r²SCAN gives Au2 Pd1 Sn2 [C2/c, monoclinic] a states at the Fermi level per eV per atom of its element (Pd 4d) of 0.19, a states at the Fermi level per eV per atom of its element (Au 5d) of 0.082, a states at the Fermi level per eV per atom of its element (Sn 5s) of 0.078 and a states at the Fermi level per eV per atom of its element (Sn 5p) of 0.38.

r²SCAN gives S2 Sc1 Y1 [R-3m, rhombohedral] a states at the Fermi level per eV per atom of its element (Y 4d) of 0.67, a states at the Fermi level per eV per atom of its element (Sc 3d) of 0.98 and a states at the Fermi level per eV per atom of its element (S 3p) of 0.072.

r²SCAN gives TiNiCuZn [F-43m] a states at the Fermi level per eV per atom of its element (Ti 3d) of 1.69, a states at the Fermi level per eV per atom of its element (Ni 3d) of 0.64, a states at the Fermi level per eV per atom of its element (Cu 3d) of 0.23 and a states at the Fermi level per eV per atom of its element (Zn 3d) of 0.014.

r²SCAN gives Mg2Pt9Bi [P4/mmm] a states at the Fermi level per eV per atom of its element (Pt 5d) of 0.70, a states at the Fermi level per eV per atom of its element (Bi 6s) of 0.012 and a states at the Fermi level per eV per atom of its element (Bi 6p) of 0.14.

r²SCAN predicts that NiCuAs2 [P-3m1] has a states at the Fermi level per eV per atom of its element (Ni 3d) of 0.32, a states at the Fermi level per eV per atom of its element (Cu 3d) of 0.13, a states at the Fermi level per eV per atom of its element (As 4s) of 0.048 and a states at the Fermi level per eV per atom of its element (As 4p) of 0.35.

r²SCAN gives Y5PtGa2 [Pbam] a states at the Fermi level per eV per atom of its element (Y 4d) of 0.67, a states at the Fermi level per eV per atom of its element (Pt 5d) of 0.088, a states at the Fermi level per eV per atom of its element (Ga 4s) of 0.016 and a states at the Fermi level per eV per atom of its element (Ga 4p) of 0.50.

r²SCAN predicts that Ga2 La1 Mg1 [Pnma, orthorhombic] has a states at the Fermi level per eV per atom of its element (La 5d) of 0.80, a states at the Fermi level per eV per atom of its element (La 4f) of 0.075, a states at the Fermi level per eV per atom of its element (Ga 4s) of 0.014 and a states at the Fermi level per eV per atom of its element (Ga 4p) of 0.36.

r²SCAN gives Mn3Co8Si5 [Pm-3m] a states at the Fermi level per eV per atom of its element (Mn 3d) of 0.21, a states at the Fermi level per eV per atom of its element (Co 3d) of 0.16 and a states at the Fermi level per eV per atom of its element (Si 3p) of 0.14.